Computed values

compound & symmetry & case & method & mean atomic volume [Å3/atom] \\
\hline
InRh$_2$Mg & #225 & - & TM & 15 \\
In$_3$Ti$_4$ & #191 & - & optB86b-vdW & 19 \\
HfSc$_2$MgN$_4$ & #10 & +1% uniaxial strain along [100] & PET-OMAD-S (machine-learned potential) & 11 \\
GaPt$_5$P & #123 & -1.5% uniaxial strain along [110] & SevenNet-l3i5 (machine-learned potential) & 15 \\